DFT results

We ran MS-B86bl on LiNbO3-type SnZnO3 (R3c) and found that its CBM effective mass is 0.20 mₑ.
We ran mBJ on GaAlCuAgSe2Te2 (C2) (1/1 superlattice) and found that its CBM effective mass is 0.18 mₑ.
We ran SCAN+rVV10 on ordered CsZnAs0.5P0.5 (P-6m2) (1/1 superlattice) and found that its CBM effective mass is 0.36 mₑ.
When Sn2Sb2O4ICl (Amm2) is calculated with MS2, the CBM effective mass is 0.39 mₑ.
When ordered LiLuPdSi0.5Ge0.5 (P3m1) (3/3 superlattice) is calculated with HSE, the CBM effective mass is 0.30 mₑ.
We ran AK13 on BaGaSb (P3m1) and found that its CBM effective mass is 0.32 mₑ.
When VNbAl2O8 (Pmma) (2/2 superlattice) is calculated with GGA-PBEsol (remark: doubtful), the CBM effective mass is 3.78 mₑ.
We ran r²SCAN on La2C2N4BrCl (P-1) (2 + 2 superlattice) (remark: doubtful) and found that its CBM effective mass is 2.08 mₑ.
When Mo2MnMgO8 (P-1) (2/2 superlattice) is calculated with r²SCAN (remark: not the ground state), the CBM effective mass is 1.65 mₑ.
When ordered BaMo0.5W0.5O4 (I-4) (1/1 superlattice) is calculated with r²SCAN (remark: doubtful: the result may have an error that comes from the set-up or the analysis), the CBM effective mass is 2.28 mₑ.
We ran BLYP on NbAlO4 (Fd-3m) (remark: doubtful) and found that its CBM effective mass is 2.22 mₑ.
We ran DFT-LDA on InAlSe3 (R3m) and found that its CBM effective mass is 0.12 mₑ.
When RbHSO3 (P-1) is calculated with r²SCAN, the CBM effective mass is 1.41 mₑ.
We ran HSE on BaHOBr (P63mc) and found that its CBM effective mass is 0.37 mₑ.
We ran r²SCAN-L on wurtzite GaP (P63mc) and found that its CBM effective mass is 0.20 mₑ. Experimentally, GaP (F-43m) has an electron mass of 0.25 m_e (n-type, cyclotron mass, B along [100], pulsed-field cyclotron resonance).
We ran MS-B86bl on Ag2SiSTe2 (Cmc2_1) and found that its CBM effective mass is 0.16 mₑ.
We ran N12 on BaSrGaNbO6 (F-43m) (1 + 1 superlattice) (remark: doubtful) and found that its CBM effective mass is 1.41 mₑ.
When Hf2SiGeO8 (I-4m2) (1 + 1 superlattice) is calculated with GGA-PBEsol, the CBM effective mass is 0.55 mₑ.
When BiCsS2 (R3m) is calculated with HSE, the CBM effective mass is 0.25 mₑ.
When ordered Cd0.5Hg0.5CN2 (R-3m) (2/2 superlattice) is calculated with DFT-LDA, the CBM effective mass is 0.75 mₑ.
When ordered CdSi0.5Ge0.5N2 (P222_1) (2/2 superlattice) is calculated with LAK, the CBM effective mass is 0.22 mₑ.
When ordered RbAl0.5Ga0.5S2 (Pm) (2/2 superlattice) is calculated with r²SCAN, the CBM effective mass is 0.43 mₑ.
We ran HSE on CdCN2 (R-3m) (remark: doubtful) and found that its CBM effective mass is 0.70 mₑ.
When ordered Rb0.5K0.5CuC2 (P-4m2) (1/1 superlattice) is calculated with HSE, the CBM effective mass is 0.46 mₑ.